Compound; Symmetry; Functional; Remark; Result; lab value
dimanganese nitride; P-31m; r2SCAN; -; "c13 135.6 GPa; c33 380.8 GPa; c44 125.4 GPa; maximum local spin moment 2.512 Bohr magnetons; Voigt-Reuss-Hill Poisson ratio ν_VRH 0.265; polycrystalline longitudinal sound velocity 7.345 km s⁻¹"; Mn2N (orthorhombic, Pbcn): ordered moment 1.6 μB (for Mn, 120 K)
FeRh4ZnCd2; P4/mmm; rVV10; not the ground state; "c13 138.3 GPa; c33 184.1 GPa; c44 70.95 GPa; maximum local spin moment 3.260 Bohr magnetons; magnetocrystalline anisotropy energy (positive for an easy axis) -0.036 meV per atom; MAE per unit volume (positive for easy-axis anisotropy) -0.369 MJ/m³"; -